Simulation summary

Crystal; Symmetry; Case; Method; Remark; ΔHf [eV per atom]; experiment
H3La4N3; P2/m, no. 10; -; PBEsol; -; -1.10; -
Ge5S4Se4Sn3; Pm, no. 6; ultrathin sheet, 1 monolayer; rev-vdW-DF2; -; -0.32; -
4H-tin(IV) sulfide; P63mc, no. 186; -; SCAN; doubtful: it includes the strain energy of another functional's geometry; -0.47; SnS2 (P-3m1): formation enthalpy = -167 kJ/mol, or -0.577 eV/atom (298 K)
GeO8Si2Sn; P1, no. 1; -; RPBE; doubtful: it includes the strain energy of another functional's geometry; -1.93; -